Simulation summary

B3LYP-D4/C-PCM predicts that the first TS on the Si-N cleavage pathway for HF2⁻ attack on the silicon nitride model cluster Si(NH2)3-NHSiH3 (solvent: water) (3 further explicit waters, etchant at 1 mol/L, associative path; at this point: Si-F forms) has a distance between the central Si and the leaving N of 1.710 Å, an unsigned wavenumber of the imaginary mode of 116 1/cm, an interatomic distance r(Si-F) for the developing bond of 2.418 Å and an angle between the forming bond and the leaving-group bond of 77 deg.